First-principles data

- glassy SiN (atomic ratio Si:N = 58:42, density 2.467 g/cm³): r2SCAN+rVV10 (remark: a learned potential made the glass) Cahill-Pohl minimum thermal conductivity at 300 K 1.3 W/(m K), Cahill-Pohl minimum thermal conductivity at high temperature 1.8 W/(m K), longitudinal speed of sound 8.72 km/s, transverse speed of sound 5.29 km/s